With ωB97X-D3(BJ), we obtain for gaseous TaO2I⁺ (doublet, cation of: iododioxotantalum) a maximum Hirshfeld N$_{α}$ − N$_{β}$ on one O atom of 0.16 and an unpaired spin population on iodine from Hirshfeld analysis of 0.87.
With r2SCAN+rVV10, we obtain for an unsupported 5-cation-layer Hf$_{0.5}$Zr$_{0.5}$O$_{2}$ (101) slab cleaved from the tetragonal P42/nmc phase (1 O replaced (2 F for each) per 45 Å² surface cell per side, layer-by-layer Hf/Zr ordering, indices of the 3.6 × 3.6 × 5.2 Å bulk cell) (remark: not checked against measurements) a distance between cation planes 1 and 2, counting from the side with the higher vacuum potential of 2.944 Å, a distance between cation planes 2 and 3, counting from the side with the higher vacuum potential of 2.949 Å, a distance between cation planes 3 and 4, counting from the side with the higher vacuum potential of 2.950 Å and a distance between cation planes 4 and 5, counting from the side with the higher vacuum potential of 2.940 Å.
With r2SCAN+rVV10, we obtain for an MFM capacitor at 0 V (ferroelectric: tetragonal P4mm BaTiO$_{3}$ (001), both electrodes: Pt (001)) (17 cation planes thick, ending in BaO, at -3% biaxial strain, fcc Pt strained to fit the film, single domain, at the interface that the polarization points away from) (remark: not checked against measurements; an interface reacted) an areal number density of film O to electrode Pt contacts of 6.8 per nm², a minimum distance between O in the film and Pt in the electrode of 2.04 Å, a mean contact distance between the film's oxygen and the electrode's platinum atoms of 2.04 Å, an areal number density of film Ba to electrode Pt contacts of 33.8 per nm², a minimum distance between Ba in the film and Pt in the electrode of 2.99 Å and a mean contact distance between the film's barium and the electrode's platinum atoms of 3.59 Å.
Calculations on Al:Hf$_{0.5}$Zr$_{0.5}$O$_{2}$ in the antipolar Pbca phase, 6.25 cation% Al, with compensating V_O on 1.56% of O sites (lattice-matched to the polar phase's (001) plane under +3% biaxial strain, own minimum-energy orientation, cation disorder from a single Hf$_{15}$Zr$_{15}$Al$_{2}$O$_{63}$ SQS) with LDA (remark: not checked against measurements) yield an energy difference with respect to the film in the monoclinic phase of 87.3 meV per formula unit.
Calculations on Nb on Al's site in RuAl in Pm-3m with PBEsol + defect scattering theory (remark: not checked against measurements) yield a dilute-limit defect resistivity per at.% of 4.25 μΩ cm per at.%.
Calculations on a N$_\text{O}$-N$_\text{O}$ pair in wurtzite ZnO in P6$_{3}$mc, hexagonal (charge +2, C1 symmetry, local vibrational mode: the only one, mainly a stretch of N-N) with r2SCAN (remark: the structure may be metastable in r2SCAN; the structure changed as it relaxed) yield a fraction of the mode's kinetic energy on the other of the two defect N atoms of 0.50, a fraction of the mode's kinetic energy on one of the two N atoms of the defect of 0.50 and an angle between the c axis and the displacement of the other of the two N atoms in the defect of 53 deg.
With r2SCAN, we obtain for a Ga atom (bonded to 4 O; 3.99 Å from the defect) at interstitial H (charge -1; as H on metal; nearest metals Zn at 1.6 Å, Zn at 1.7 Å, Ga at 3.7 Å, In at 3.8 Å and Zn at 3.9 Å) in low-density a-InGaZnO$_{4}$ model with ρ = 4.75 g·cm⁻³ (remark: such values missed their lab check; a learned potential made the glass; usually not the lowest form at this charge; includes a lasting rearrangement of the glass) a quadrupole interaction constant C_Q of the ⁷¹Ga nucleus of 30.2 MHz and an EFG asymmetry parameter η of 0.85.
Calculations on gaseous VBr2⁺ (triplet, cation of: vanadium dibromide) with ωB97X-D3(BJ) yield a mode 1 harmonic frequency (3 modes sorted low to high) of 66 1/cm, a mode 2 harmonic frequency (3 modes sorted low to high) of 360 1/cm and a mode 3 harmonic frequency (3 modes sorted low to high) of 455 1/cm.
Calculations on a single Cu adatom at an A step (with a square microfacet), with Ti in every second site of its edge, of Cu(111) with transition-state theory on PBEsol (remark: the same calculation in r2SCAN+rVV10 missed its lab check on barriers; the added element's arrangement is assumed; the prefactor is assumed, and may be tenfold off) yield a per-path rate constant for interlayer exchange down the step at 25 °C of 6.6e+09 s⁻¹, a per-path rate constant for interlayer exchange down the step at 100 °C of 2.1e+10 s⁻¹ and a per-path rate constant for interlayer exchange down the step at 250 °C of 7.8e+10 s⁻¹.
With rev-vdW-DF2, we obtain for the reaction Ir(EtCp)(cod)* + O* → Ir(cod)* + cyclo[C(CH2CH3)(O)CHCHCHCH]* on Ir(111) (cod: 1,5-cyclooctadiene) (remark: this method puts whole depositions too far uphill) a reaction energy for separately adsorbed reactants and products of -2.42 eV.
With TASK on r2SCAN geometries, we obtain for SiGe (F-43m) with Al replacing 0.926% of the Ge atoms (2.2×10²⁰ cm⁻³) (non-SOC calculation, ordered alloy host at its undoped r2SCAN lattice constants, periodic neutral impurity array) (remark: the same calculation in HSE06 missed its lab check) a calculated change in E$_{g}$ with doping (host-like valence edge to host-like conduction edge) of -0.026 eV.
Calculations on the gas-phase dissociative electron attachment e⁻ + CHI → CH + I⁻ with B2GP-PLYP-D3(BJ)//ωB97X-D3(BJ) (remark: not checked against measurements; a ground state's spin is unsure) yield a thermochemical threshold at 0 K of -0.30 eV.
With RPBE//rev-vdW-DF2, we obtain for cyclo[C(CHC)CHCHCHCHCH](ads) + O(ads) → cyclo[C(CC)CHCHCHCHCH](ads) + OH(ads) on Ru(10$\bar{1}$5) an energy barrier measured from the isolated adsorbed reactants of 1.76 eV.
Calculations on the gas-phase reaction ZrH(NMe2)3 → ZrH(NMe2)2 + NMe2 with r2SCAN-D4//PBE0-D3(BJ) (remark: not checked against measurements) yield a bond dissociation enthalpy, ΔH_298 of 357.0 kJ mol⁻¹.
With harmonic transition-state theory on rev-vdW-DF2, we obtain for AlF$_{3}$* → AlF$_{2}$* + F* on Al/Ir-terminated IrAl(110) (remark: this method missed its lab check on barriers) a log10 k$_{fwd}$ (s⁻¹) at 200 °C of 5.1, a log10 k$_{fwd}$ (s⁻¹) at 300 °C of 6.5, a log10 k$_{fwd}$ (s⁻¹) at 400 °C of 7.5, a log10 of the reverse rate constant in s⁻¹ at 300 °C, per site at unit coverages of 11.5 and a reactive sticking coefficient at 300 °C (log10) of 0.0.
Calculations on a full inhibitor layer of trimethoxy(propyl)silane (bound by Si(nPr)(OMe)3 + H* → SiC5H13O2* + CH4O) on hydroxylated m-ZrO$_{2}$($\bar{1}$11) slab carrying 4.5 bridging OH per nm² (grafting density 2.3 molecules/nm², 1.33 nm² simulation cell) with r2SCAN+rVV10 (remark: sensitive to the site) yield a mean d(Si-O) of the bonds to the surface of 1.73 Å, a mean d(O-Zr) of the bonds to the surface of 2.33 Å, a mean fragment charge (Bader) for the largest adsorbed piece of a molecule of 0.87 e and a change in surface dipole moment per simulation cell from the uninhibited surface (positive when its positive end faces outward) of 0.27 e Å.
With CCSD(T)//ωB97X-D3(BJ), we obtain for gas-phase MoO$_{2}$Br$_{2}$ fragmenting into MoOBr$_{2}$ and atomic oxygen (remark: not checked against measurements; some of this molecule's thresholds have a large triples correction) a bond cleavage energy at 0 K of 6.15 eV.
With transition-state theory on ωB97M-V//r2SCAN+rVV10, we obtain for PCl3 adsorbed on Si(110), with one H on each top Si atom (1.25 nm² cell) (remark: not checked against measurements) a decadic logarithm of the molecular desorption rate constant in s⁻¹ at 150 °C of 12.8.
With r2SCAN-D4//ωB97X-D3(BJ), we obtain for the gas-phase dissociative ionization e⁻ + SnMe3(tBu) → SnMe2(tBu)⁺ + CH3 + 2 e⁻ (remark: not checked against measurements) a thermochemical threshold at 0 K of 8.90 eV.
With RPBE on rescaled r2SCAN geometries, we obtain for N$_\text{i}$ in intermetallic AuAl$_{2}$ in Fm$\bar{3}$m, cubic (energetically most favorable site, N supplied by NH$_{3}$ precursor, H$_{2}$ given off) (remark: not checked against measurements) a solution energy without ZPE correction of 2.52 eV and a solution energy with zero-point vibrational energy (ZPVE) evaluated at the r2SCAN level of 2.10 eV.
Calculations on a H$_\text{i}$-Al$_\text{Ga}$ pair in alpha-GaN (charge +1, Cs symmetry, local vibrational mode: the highest of 6, mainly a stretch of N-H) with HSE06 at r2SCAN's lattice yield a harmonic frequency of 3637 1/cm.
With r2SCAN, we obtain for the N-S pair, with N interstitial and S substituting off-center for Al, in Al in Fm$\bar{3}$m, cubic (cell with 108 lattice sites, solute–solute distance 3.49 Å, 1 bridging host atom, N 4-fold and S 3-fold coordinated to Al) (remark: not checked against measurements; may include binding to the vacancy beside S) a binding energy (positive for attraction) of 0.148 eV.
Calculations on (CH3)2NNH2 adsorbed on the Ni(111) surface with rev-vdW-DF2 yield a minimum adsorbate–surface N–Ni distance of 1.99 Å, a C-N bond length of the adsorbed species of 1.48 Å and a d_N–N of the adsorbed species of 1.49 Å.
Calculations on gas-phase protolytic ligand exchange between IrF$_{6}$ and CH$_{3}$CH(CH$_{3}$)OH forming Ir(CH$_{3}$CH(CH$_{3}$)O)F$_{5}$ and HF with ωB97M-V//ωB97X-D3(BJ) (remark: this method missed its lab check on transition metals' reaction enthalpies; strong spin-orbit coupling is left out) yield an enthalpy of reaction at 298 K of -66.9 kJ mol⁻¹, a Gibbs free energy change for the reaction at 100 °C and 1 bar of -62.8 kJ mol⁻¹, a Gibbs free energy change for the reaction at 200 °C and 1 bar of -61.1 kJ mol⁻¹, a Gibbs free energy change for the reaction at 300 °C and 1 bar of -59.5 kJ mol⁻¹ and a Gibbs free energy change for the reaction at 400 °C and 1 bar of -58.0 kJ mol⁻¹.
With PBEsol on rescaled r2SCAN geometries (VASP), we obtain for an interstitial argon atom at an extrinsic-type stacking fault lying in the (111) plane of Ge in Fd$\bar{3}$m, cubic (defect charge 0, most favorable bulk site taken as zero) (remark: not checked against measurements) an E$_{seg}$ (0.4 Å from the fault midplane, coordinated by 4 Ge) of 0.014 eV and an E$_{seg}$ (3.3 Å from the fault midplane, coordinated by 6 Ge) of -1.294 eV.
With transition-state theory with Eckart tunneling on r2SCAN-D4//ωB97X-D3(BJ), we obtain for the gas-phase protolysis Pt(MeCp)(CH3)3 + N2H4 → Pt(NH2NH)(CH3)3 + MeCpH (MeCpH: 1-methylcyclopentadiene) (remark: the same calculation in ωB97M-V missed its lab check on rates) a common logarithm of the high-pressure limiting rate coefficient in cm³ molecule⁻¹ s⁻¹ at 100 °C of -26.5, a common logarithm of the high-pressure limiting rate coefficient in cm³ molecule⁻¹ s⁻¹ at 200 °C of -24.0, a common logarithm of the high-pressure limiting rate coefficient in cm³ molecule⁻¹ s⁻¹ at 300 °C of -22.4 and a common logarithm of the high-pressure limiting rate coefficient in cm³ molecule⁻¹ s⁻¹ at 400 °C of -21.3.
Calculations on the reaction Mg(acac)2* → Mg vacancy + Mg(acac)2(g) at a top Mg atom (originally bonded to 5 F) on (110) facet of MgF$_{2}$ (in-plane supercell area: 1.58 nm2) with ωB97M-V//r2SCAN+rVV10 (remark: not checked against measurements; a state may be metastable) yield an E$_{des}$ of the etch product of 4.68 eV.
Calculations on an adsorbed zinc cluster of 4 atoms on clean monoclinic HfO$_{2}$($\bar{1}$11) (putative global minimum, unreacted with the surface) with rev-vdW-DF2 (remark: the same calculation in r2SCAN+rVV10 missed its lab check) yield a binding energy per atom relative to isolated adatoms (positive = bound) of 0.14 eV, a detachment energy of one atom to an isolated adatom of 0.22 eV, an energy per atom relative to the bulk metal of 0.71 eV, a cohesive energy per atom of the adsorbed cluster, including its bonding to the surface, vs. free atoms (positive = bound) of 0.39 eV and an energy cost of dividing into two surface-bound clusters with 2 and 2 atoms of 0.44 eV.
With r2SCAN-D4//ωB97X-D3(BJ), we obtain for the gas-phase dissociative electron attachment e⁻ + MoCl2(OMe) → MoCl(OMe)⁻ + Cl (remark: not checked against measurements) a thermochemical threshold at 0 K of 2.88 eV.
Calculations on the gas-phase silylation reaction Hf(N(CH$_{3}$)$_{2}$)4 + SiH$_{4}$ → Hf(N(CH$_{3}$)$_{2}$)3(SiH$_{3}$) + HN(CH$_{3}$)$_{2}$ with transition-state theory with Eckart tunneling on r2SCAN-D4//ωB97X-D3(BJ) (remark: not checked against measurements) yield a common logarithm of the high-pressure limiting rate coefficient in cm³ molecule⁻¹ s⁻¹ at 100 °C of -26.0, a common logarithm of the high-pressure limiting rate coefficient in cm³ molecule⁻¹ s⁻¹ at 200 °C of -23.2, a common logarithm of the high-pressure limiting rate coefficient in cm³ molecule⁻¹ s⁻¹ at 300 °C of -21.4 and a common logarithm of the high-pressure limiting rate coefficient in cm³ molecule⁻¹ s⁻¹ at 400 °C of -20.0.
Calculations on the tetragonal P42/nmc phase of Hf$_{0.5}$Zr$_{0.5}$O$_{2}$ with La on 6.25% of the cation sublattice, 1.56% of O sites vacant for charge compensation and a further 1.56% vacant without compensation (unstressed, disorder represented by a single Hf$_{15}$Zr$_{15}$La$_{2}$O$_{62}$ quasirandom cell) with r2SCAN+rVV10 (remark: not checked against measurements; the tetragonal cell is distorted, and is tetragonal only on average; the cell is held, and may deform if free) yield a direction-averaged optical permittivity of 5.09.
Calculations on an O atom (neighbours Zn at 2.00 Å (which has 3 O), In at 2.09 Å (5 O), Zn at 2.17 Å (5 O), Zn at 2.19 Å (4 O); 2.9 Å from the defect) at an O vacancy (charge 0; the missing O was bonded to 2 In and 2 Zn; nearest metals In at 1.6 Å, Zn at 1.8 Å, Zn at 2.1 Å, In at 2.3 Å and Ga at 3.7 Å) in amorphous In-Ga-Zn oxide (In:Ga:Zn = 5:1:6) with LAK ΔSCF on r2SCAN geometries (remark: not checked against measurements; a learned potential made the glass) yield an O 1s core-level binding energy shift relative to the O average in the defect-free film of -0.34 eV.